Simulation summary

1. Ba2HfS4 (space group I4/mmm): r²SCANh calculated direct band gap 1.88 eV, density ρ 5.00 g/cm^3, formation energy ΔEcp relative to the most competing phases -3 meV/atom
2. La2NpO6 (space group C2/m, #12): HSE06 calculated direct band gap 2.52 eV, density ρ 7.92 g/cm^3, formation energy ΔEcp relative to the most competing phases 56 meV/atom
3. BaY2PdO5 (space group P4/mbm, #127): HSE06 calculated direct band gap 4.06 eV
4. Zr3SnO8 (space group Cmm2, #35), no spin: r2SCAN calculated direct band gap 4.53 eV
5. tetragonal AgGaS2: HSE06 calculated direct band gap 2.25 eV, calculated band gap with SOC 2.24 eV [lab value: band gap 2.62 eV (298 K), band gap 2.6 eV (chalcopyrite, direct, approximate)]
6. CdSiN2 (space group Pna2_1, #33): r2SCAN calculated direct band gap 2.51 eV
7. Sc2In4O9 (space group P-3c1): HSE06 calculated direct band gap 4.19 eV, calculated band gap with SOC 4.06 eV, density ρ 6.21 g/cm^3, formation energy ΔEcp relative to the most competing phases 43 meV/atom
8. Mg3Ga2Se6 (space group C2, #5): HSE06 calculated direct band gap 2.88 eV
9. Na3LiHf2S6 (space group C2/m, #12): HSE06 calculated direct band gap 3.17 eV, calculated band gap with SOC 2.94 eV, density ρ 4.29 g/cm^3, formation energy ΔEcp relative to the most competing phases 14 meV/atom
10. La3BeScS7 (space group P6_3, #173): HSE06 calculated direct band gap 1.99 eV, calculated band gap with SOC 1.92 eV
11. Na3AlTe3 (space group P2_1/c, #14): HSE06 calculated direct band gap 3.00 eV, calculated band gap with SOC 2.79 eV
12. Pt4SeS3 (space group P-4m2, #115): HSE06 calculated direct band gap 1.56 eV, calculated band gap with SOC 1.47 eV
13. defect chalcopyrite CdGa2Te4: HSE06+D3 calculated direct band gap 2.14 eV, calculated band gap with SOC 1.53 eV, density ρ 5.93 g/cm^3, formation energy ΔEcp relative to the most competing phases -15 meV/atom [lab value: density 5.771 g/cm³ (X-ray diffraction)]
14. Sm2S3 (space group Pnma, #62): HSE06+D3 (remark: 4f levels left out) calculated direct band gap 1.36 eV, calculated band gap with SOC 1.29 eV [lab value: band gap 1.71 eV (orthorhombic)]
15. K2Zn3SiP4 (space group Ibam, #72): HSE06 calculated direct band gap 1.60 eV, density ρ 3.21 g/cm^3, formation energy ΔEcp relative to the most competing phases 16 meV/atom
16. XeNO3F (space group P2_1/c, #14): HSE06 calculated direct band gap 4.44 eV
17. Pb3TiO5 (space group P2_1/m, #11): HSE06 calculated direct band gap 3.40 eV, calculated band gap with SOC 2.69 eV
18. ScSbS3 (space group Pnma): HSE06 calculated direct band gap 2.25 eV, calculated band gap with SOC 2.16 eV, density ρ 3.68 g/cm^3, formation energy ΔEcp relative to the most competing phases -2 meV/atom
19. Cu2CdSnTe3S (space group Cm): HSE06 calculated direct band gap 0.73 eV, calculated band gap with SOC 0.59 eV
20. MgSO4 (space group Cmcm, #63): HSE06 calculated direct band gap 7.98 eV
21. Sr12Ga14O33 (space group I-4, #82): HSE06 calculated direct band gap 2.39 eV, calculated band gap with SOC 2.38 eV
22. BiAuW2O8 (space group C2/m, #12): HSE06 calculated direct band gap 3.53 eV
23. Ge5Te4S (space group Imm2, #44): HSE06 calculated direct band gap 0.68 eV
24. Zn3TeS2 (space group Cmc2_1, #36): r2SCAN calculated direct band gap 2.38 eV